Compound  Space group  System  Functional  Remark  Result
monoclinic Ta5NbC2N4  Cm, #8  -  r2SCAN  -  mean density of states in a window of roughly ±0.4 eV centred on EF 0.214 states/eV per atom
trigonal WGeC2  P3m1, #156  fixed WSiC2 cell  PBE  -  mean density of states in a window of roughly ±0.4 eV centred on EF 0.312 states/eV per atom
cubic Ir2Hg2O7  Fd-3m, #227  -  PBE  doubtful: the average over energy may be far from the value at the Fermi level itself, and can even change the other way  mean density of states in a window of roughly ±0.4 eV centred on EF 0.581 states/eV per atom
AuCu5Sn6  P-3m1  +1.5% uniaxial strain along [0001], other dimensions held  PBEsol  -  mean density of states in a window of roughly ±0.4 eV centred on EF 0.327 states/eV per atom; E(ε) − E(0) 1.839 meV atom⁻¹; uniaxial normal stress (compression negative) 2.359 GPa